Computed values

Ru(0001) with 1 ML of H in fcc sites, C atom (bonded to 2 H and 2 C; one of 2 alike) of intact adsorbed BuNH2, surface concentration Γ = 0.99 nm⁻²
functional: r²SCAN ΔSCF on r²SCAN+rVV10 geometries
remark: not checked against measurements
initial-state part of the C 1s shift (relative to C bonded to 2 H and 2 C in gaseous BuNH2, 1.52 and 1.53 Å from its heavy neighbours, after adding the adsorbate-free surface's work function): 1.14 eV

Mn substituting for Ni at the Σ3 (112)[1-10] symmetric tilt grain boundary in CsCl-type NiAl, one solute atom per 0.80 nm²
functional: r²SCAN
remark: not checked against measurements
free-surface minus interface segregation energy per solute atom (Rice-Wang, negative = embrittling), with the most stable site on either fracture surface: -0.59 eV
ΔW_sep per unit area with the solute on its preferred fracture surface, at the most stable site: -0.12 J/m2
ΔE_seg,surf vs substitutional site in bulk NiAl, most stable site on either fracture surface, negative if bound: -0.92 eV

hexagonal gallium mononitride, interstitial F atom, in the q = +1 charge state
functional: r²SCAN
net atomic charge from Bader analysis for one Ga atom 3.4 Å from the center of the defect: 1.63 e
net atomic charge from Bader analysis for one N atom 4.3 Å from the center of the defect: -1.65 e

amorphous oxide with a metal composition of In:Ga:Zn = 2:2:1, O atom (bonded to 2 In and 2 Ga at 1.95 to 2.29 Å), no defects, quench #7
functional: HSE06 on r²SCAN geometries
remark: such values missed their lab check; a learned potential made the glass
¹⁷O quadrupole coupling constant (C_Q): 3.83 MHz

Al3Ni5 [Cmmm], Ni-on-Al antisite, D2h site of multiplicity 2, lattice parameter a smaller than b
functional: r²SCAN + dilute-defect thermodynamics with r²SCAN vibrations
remark: not checked against measurements
log10 of the equilibrium defect concentration per lattice site at 400 °C in the stoichiometric crystal: -3.9
log10 ceq (per lattice site) at 400 °C, Al-rich by 0.2 at.%: -5.2
log10 ceq (per lattice site) at 400 °C, Ni-rich by 0.2 at.%: -2.7

4-layer stack of InSe in AbbA BccB AbbA BaaB stacking, site order: bottom to top, uppercase = anion
functional: rev-vdW-DF2 with spin-orbit coupling
remark: not checked against measurements
site-averaged electrostatic potential difference φ_2 − φ_1 (layers indexed bottom to top): 9.6 mV
site-averaged electrostatic potential difference φ_3 − φ_2 (layers indexed bottom to top): 9.1 mV
site-averaged electrostatic potential difference φ_4 − φ_3 (layers indexed bottom to top): -22.5 mV

amorphous In-Zn oxide (In:Zn = 1:1), O atom (bonded to 4 Zn; 3.01 Å from the defect) at an O vacancy holding one H (charge +1; as H on metal; the missing O was bonded to 1 In and 3 Zn; nearest metals Zn at 1.7 Å, In at 2.2 Å, Zn at 2.4 Å, Zn at 2.5 Å and In at 3.3 Å)
functional: HSE06 on r²SCAN geometries
remark: such values missed their lab check; a learned potential made the glass
¹⁷O quadrupole coupling constant (C_Q): 2.81 MHz

coincidence interface of Mo(110) with two sheets of graphene, 16:22 interface supercell, layers twisted by 6.2°, graphene lattice strained -0.1% and -2.6%
functional: r²SCAN+rVV10
remark: the same calculation in r2SCAN missed its lab check; an idealized interface; a lower structure may exist
work of adhesion: 0.99 J/m2

decomposition of surface-bound SiH4 to surface-bound SiH3 and H on Mo(110) with 4.5 coadsorbed N(CH3)2 per nm², supercell area of 1.12 nm²
functional: harmonic transition-state theory on optB88-vdW//rev-vdW-DF2
remark: the same calculation in rev-vdW-DF2 missed its lab check on clean surfaces' barriers; the layer rearranges into a higher form than its reference, and a lower one may exist
log10 kb (s⁻¹ per site, unit coverages) at 300 °C: 1.5
log10 of the reactive sticking coefficient at 300 °C, neglecting site blocking by the layer: 0.0

Ir(111), with a quarter layer of O in fcc hollows (2×2), surface Ir atom (bonded to 9 Ir, and to Cl of the adsorbate; 1.2 Å below the adsorbate-free surface's top heavy atom; one of 3 alike) beside reacted SiMeCl3 (split into CH3Cl2Si (on Ir and O) and Cl (on Ir)), coverage 0.98 per nm²
functional: RPBE ΔSCF on r²SCAN+rVV10 geometries
remark: its lab check passed, but had no case like this; other products may be lower
Ir 4f7/2 BE (vs. EF, one-point calibration to experiment): 60.43 eV
ΔEB(Ir 4f7/2) relative to the substrate line: -0.38 eV

Si-N bond scission by aqueous HF in Si(NH2)3-NHSiF3 (a model cluster for Si3N4), explicit solvation by 3 further H2O, 1 mol dm⁻³ etchant, by an associative mechanism
functional: ωB97M-V/C-PCM//B3LYP-D4
remark: this method missed its lab check; in ωB97M-V/SMD it lies below a neighboring minimum, so is no barrier from that side
Gibbs free energy of TS2 (2 H transfers) relative to the separated reactants at 25 °C: -7.3 kJ mol⁻¹

oxygen interstitial close to the amorphous HfO2/amorphous In3GaZn2O8 interface, layer: amorphous HfO2, distance from interface 1: 5.9 Å, bonded atoms: 2 Hf + 1 O (charge +2), 3 Hf (charge -2)
functional: HSE
remark: one site in one model; a metastable level; includes a wider rearrangement of the stack; the defect moves or rebonds away from this site; not converged with the cell's size; this method missed its lab check; includes rebonding
ε_vert(-1→-2) − E_VBM(a-In3GaZn2O8): 2.87 eV
relaxation energy after the vertical transition from charge -1 to -2: 1.70 eV
configuration coordinate displacement ΔQ for the -1/-2 transition: 17.8 amu^½ Å

wurtzite zinc monoxide, defect pair of a substitutional S impurity at the O site and a substitutional Ag impurity at the Zn site, charge -1, atom: Ag with 3 O at 2.27 to 2.29 Å, 1 S at 2.45 Å and 2 Zn at 2.86 to 2.87 Å, part of the defect
functional: HSE06 ΔSCF on r²SCAN geometries
remark: such values missed their lab check, which had only other elements
Ag 3d core-level binding energy shift relative to substitutional Ag on the Zn site in charge state -1: 0.34 eV

clean (100)-oriented TiN surface, reaction [C4H9S]* + MoCl5 → Cl* + [C4H9S]MoCl4 at a full inhibitor layer of butanethiol (bound by BuSH → C4H9S* + ½ H2; 5.6 per nm²), less one molecule per cell,, surface cell area 1.78 nm²
functional: rev-vdW-DF2//r²SCAN+rVV10
remark: not checked against measurements; from a constrained structure, not a true saddle; the reference layer relaxed to a lower form; the top may be a constrained point on the way into the layer
transition-state level, with the zero of energy at the separated reactants: -0.04 eV

amorphous oxide with a metal composition of In:Ga:Zn = 4:1:1, In atom (bonded to 6 O at 2.05 to 2.39 Å), no defects, quench #4
functional: LAK on r²SCAN geometries
remark: such values missed their lab check, which had only other elements; a learned potential made the glass
¹¹⁵In NMR quadrupolar coupling parameter C_Q: -226 MHz

amorphous oxide with a metal composition of In:Ga:Zn = 4:2:3, O atom (bonded to 3 In and 1 Zn; 3.19 Å from the defect) at interstitial H (charge +1; as a hydroxyl; nearest metals Ga at 2.5 Å, In at 2.5 Å, In at 2.6 Å, Ga at 2.7 Å and In at 2.8 Å)
functional: r²SCAN
remark: such values missed their lab check; a learned potential made the glass
¹⁷O quadrupole coupling constant (C_Q): 2.82 MHz
EFG tensor asymmetry: 0.75

electron-induced dipolar dissociation of gaseous MoOFCl into F⁻ and MoOCl⁺
functional: B2GP-PLYP-D3(BJ)//ωB97X-D3(BJ)
remark: not checked against measurements
0 K thermochemical threshold energy: 10.49 eV

amorphous GeS2, one He atom, at one cell's lowest site, centred 3.11 Å from the nearest atom of the undisturbed glass, closest contact He to S 3.15 Å
functional: r²SCAN on r²SCAN+rVV10 geometries
remark: not checked against measurements; a learned potential made the glass
insertion energy (from the gas phase, negative when bound): 0.04 eV

a 5-layer stack of WSe2 in AbA BcB AbA BcB CaC stacking, sites lettered from the bottom, anions in capitals
functional: rev-vdW-DF2
remark: not checked against measurements
interlayer distance between the facing atomic planes of layers 1 and 2 from the bottom: 3.184 Å
interlayer distance between the facing atomic planes of layers 2 and 3 from the bottom: 3.186 Å
interlayer distance between the facing atomic planes of layers 3 and 4 from the bottom: 3.186 Å
interlayer distance between the facing atomic planes of layers 4 and 5 from the bottom: 3.185 Å

an adlayer of atomic I on Ni(111), 0.85 nm² cell
functional: r²SCAN+rVV10//rev-vdW-DF2
remark: not checked against measurements
average formation energy per adsorbed species at 8.3 per square nanometre, relative to I2 in the gas phase: -1.75 eV

Cr3Si [Pm-3n], randomly placed Si atoms on Cr sites, 6.2 per 100 lattice sites, or 8% of the Cr sites
functional: GGA-PBEsol
typical nearest-neighbour Si–Si separation: 2.52 Å
typical shortest Si–Cr distance for each Si atom: 2.47 Å
typical nearest-neighbour Cr–Cr separation: 2.22 Å

tetragonal lead(II) titanate [P4mm], substitutional Mg impurity at the Ti site
functional: r²SCAN
number of unpaired spins in charge state -1: 1
number of unpaired spins in charge state -2: 0.0

gaseous ZrBr3, name: zirconium tribromide
functional: ωB97M-V//ωB97X-D3(BJ)
remark: not checked against measurements; a ground state's spin is unsure
adiabatic electron affinity Eea: 1.55 eV
anion vertical detachment energy: 1.80 eV

B3 aluminium arsenide, substitutional Cu impurity at the Al site, 1E20 defects/cc, defect charge -2, free-carrier scattering off
functional: PBEsol (partly with r²SCAN force constants) + T-matrix and Boltzmann transport
remark: the same calculation in r2SCAN missed its lab check on dopants that give free carriers; the defect's scattering is probably a little low
lattice thermal conductivity κL at 200 K: 52.6 W/mK
lattice thermal conductivity κL at 400 K: 28.5 W/mK
lattice thermal conductivity κL at 600 K: 19.5 W/mK

Ni3Mg2P [R-3m]
functional: TASK
remark: not checked against measurements
AFS (sum of spin-up and spin-down): 29.0 Å⁻²
average carrier speed at the Fermi level: 5.61 ×10⁵ m/s
N(EF): 0.489 states/(eV atom)

Ba substituting for Al at the 180° domain wall on (10-10) in wurtzite AlN, IDB* zigzag wall, q = -1, 93 Å² of wall per defect, wall kept planar as it moves
functional: HSE06 on r²SCAN+rVV10 geometries
remark: not checked against measurements; uncorrected for its images' field, which can attract the wall
Eb (wall step through the defect, easier direction): 3.864 eV
barrier to the wall stepping through the defect in the less favourable direction: 3.973 eV
highest overall energy barrier for domain-wall motion past the defect in the easier direction: 4.109 eV
Ea for domain-wall motion past the defect (overall, hard direction): 4.218 eV

interstitial H near the interface of nitrided SiO2 on the polar faces of 4H-SiC, 4.9 Å into the 4H-SiC from interface 1, the Si face, (0001), of 4H-SiC against nitrided SiO2, bonded to 1 C + 1 Si at charge +1, bonded to 2 Si at charge -1, Fermi level at the VBM of 4H-SiC, against H2 molecules
functional: HSE
remark: one site in one model; its depth differs with its charge; not checked against measurements
formation energy, charge state -1: 4.14 eV

gaseous TiCl(OMe)3, name: chlorotrimethoxotitanium
functional: binary-encounter-Bethe (BEB) theory on Hartree-Fock orbitals with an ωB97M-V threshold
remark: not checked against measurements; Hartree-Fock's electronic state may differ from DFT's
electron-impact ionisation rate coefficient for Maxwellian electrons at kT = 2 eV: 2.9e-16 m³/s
electron-impact ionisation rate coefficient for Maxwellian electrons at kT = 3 eV: 2.7e-15 m³/s
electron-impact ionisation rate coefficient for Maxwellian electrons at kT = 5 eV: 2e-14 m³/s
electron-impact ionisation rate coefficient for Maxwellian electrons at kT = 10 eV: 1.1e-13 m³/s

ceria (CeO2) [Fm-3m], interstitial Ru
functional: DD-RSH-CAM
remark: this charge state isn't settled
dNN(Ru–O) at q = +4: 2.12 Å
dNN(Ru–O) at q = +3: 2.09 Å
dNN(Ru–O) at q = +2: 2.11 Å

adsorbate-free Co(0001), Cl atom (bonded to 3 Co of the surface; one of 2 alike) of reacted AlCl3 (split into AlCl (on Co) and 2 × Cl (on Co)), surface concentration Γ = 1.19 nm⁻²
functional: RPBE ΔSCF on r²SCAN+rVV10 geometries
remark: its lab check passed, but had no case like this; other products may be lower
Cl 2p3/2 BE (vs. EF, one-point calibration to experiment): 198.67 eV

Mo(NH2)I(ad) → Mo(HI)(NH)(ad) step on the Mo/N termination of β-Mo2N(001)
functional: harmonic transition-state theory on RPBE//rev-vdW-DF2
remark: the program warned about an electronic state; a lower path, on which other bonds change too, may exist; the barrier may be too low, as DFT didn't follow the whole path
log10 k_fwd (s⁻¹) at 200 °C: -19.3
log10 k_fwd (s⁻¹) at 300 °C: -13.6
log10 k_fwd (s⁻¹) at 400 °C: -9.6

Ti(CH3CH(CH2)CH3)(N(CH3)2)2Cl adsorbed on Al-terminated γ-TiAl(110)
functional: RPBE//rev-vdW-DF2
remark: the same calculation in rev-vdW-DF2 missed its lab check
energy of formation from Ti(s), CH4(g), NH3(g), HCl(g) and H2(g): 5.80 eV